Calculations on S-site O (O_S) in silver cadmium thallium sulfide AgCd2TlS4 (I-42m) (1 of 16 replaced) with hybrid DFT (HSE06) yield a theoretical gap between filled and empty levels of 1.044 eV.

Calculations on a neutral interstitial H atom (H_i) in K4OBr2 (I4/mmm) (supercell of 35 atoms) with hybrid DFT (HSE06) yield a theoretical gap between filled and empty levels of 0.000 eV.

With hybrid DFT (HSE06), we obtain for In2AsSb (P1) a theoretical gap between filled and empty levels of 0.189 eV.

Calculations on copper(II) tantalate (Immm) with LC-ωPBE yield a theoretical gap between filled and empty levels of 8.043 eV and a largest spin moment on one atom of 0.754 μB.

With DD-RSH-CAM, we obtain for Pb substituting for Ag (3-fold site) in Ag2VAsO6 (P-1) (1 in 8) a theoretical gap between filled and empty levels of 2.770 eV, a net spin moment of the cell of 1 μB and a largest spin moment on one atom of 0.792 μB.

Calculations on Mn substituting for In in wurtzite InN (P63mc) (4.17% Mn) with HSEsol yield a theoretical gap between filled and empty levels of 0.488 eV, a net spin moment of the cell of 4 μB and a largest spin moment on one atom of 3.487 μB.

Calculations on a neutral In-on-Ga antisite (site 1 of 2) in In2GaAs3 (Pm) (24-atom cell) with SCAN+rVV10 yield a theoretical gap between filled and empty levels of 0.020 eV.

With DD-PBE0, we obtain for Cd substituting for Ga in GaAl4P2As3 (R3m) (1 in 4) a theoretical gap between filled and empty levels of 0.000 eV.

Calculations on As-site C (C_As) (next to 2 B) in In2GaBAs4 (Pmm2) (1 of 16 replaced) with DFT (r2SCAN) yield a theoretical gap between filled and empty levels of 0.000 eV.

Calculations on vanadium-site Ti (Ti_V) in tavorite-type VPO4F (1 of 4 replaced) with Hartree-Fock yield a theoretical gap between filled and empty levels of 12.69 eV.

Calculations on Ti-site vanadium in Sr2TiO3F2 (P4/nmm) (25% V doping) with DFT (r2SCAN) yield a theoretical gap between filled and empty levels of 0.719 eV.

Calculations on the neutral Ga vacancy (V_Ga) (site 1 of 2) in indium gallium aluminum arsenide In4Ga2AlAs7 (Cm) (supercell of 42 atoms) with DFT (PBEsol) yield a theoretical gap between filled and empty levels of 0.000 eV.

Calculations on the neutral Te vacancy (V_Te) (site 4 of 4) in Pb6Sn2Se3Te5 (Amm2) (supercell of 32 atoms) with hybrid DFT (HSE06) yield a theoretical gap between filled and empty levels of 0.000 eV.

Calculations on the indium gallium arsenide In7GaAs8 (I-4m2) with MS1 yield a theoretical gap between filled and empty levels of 0.015 eV.

With hybrid DFT (HSE06), we obtain for Hf-site Zr (Zr_Hf) in magnesium vanadium hafnium oxide MgV2HfO6 (R3) (1 of 4 replaced) a theoretical gap between filled and empty levels of 2.298 eV, a net spin moment of the cell of 16 μB and a largest spin moment on one atom of 1.667 μB.

With hybrid DFT (HSE06), we obtain for Sb-site Sn (Sn_Sb) (site 1 of 2) in In5AlP4Sb2 (P3m1) (1 of 6 replaced) a theoretical gap between filled and empty levels of 0.000 eV.

Calculations on Br-site Cl (Cl_Br) in cesium thallium titanium bromide Cs2TlTiBr6 (I4/mmm) (1 of 18 replaced) with hybrid DFT (HSE06) yield a theoretical gap between filled and empty levels of 2.670 eV, a net spin moment of the cell of 3 μB and a largest spin moment on one atom of 0.913 μB.

Calculations on Zn-site Sb (Sb_Zn) (site 2 of 5) in 15R-zinc(II) sulfide (20% Sb doping) with DFT (PBEsol) yield a theoretical gap between filled and empty levels of 0.000 eV.

With LMBJ, we obtain for Ni substituting for Rh (site 1 of 2) in RhSi3As2 (P1) (1 in 6) a theoretical gap between filled and empty levels of 0.000 eV.

Calculations on a neutral Fe vacancy (next to 2 Mn and 6 Si) in MnFeSi (P3m1) (36-atom cell) with DFT (r2SCAN) (remark: not the ground state; doubtful) yield a theoretical gap between filled and empty levels of 0.000 eV.

With r2SCAN0, we obtain for the erbium silver tungsten oxide ErAgW2O8 (C2/m) a theoretical gap between filled and empty levels of 5.430 eV and a largest spin moment on one atom of 2.984 μB.

Calculations on a neutral interstitial Cu atom (Cu_i) in CaCoS2O8 (C2/m) (supercell of 36 atoms) with PBE0-1/3 yield a theoretical gap between filled and empty levels of 2.453 eV, a net spin moment of the cell of 8 μB and a largest spin moment on one atom of 2.736 μB.

With DFT (PBEsol), we obtain for B-site Se (Se_B) in wurtzite boron monophosphide (P63mc) (1 of 36 replaced) a theoretical gap between filled and empty levels of 0.000 eV.

Calculations on a neutral Se vacancy (site 1 of 2) in WMo3Se2Te6 (Cm) (24-atom cell) with rVV10 yield a theoretical gap between filled and empty levels of 0.000 eV.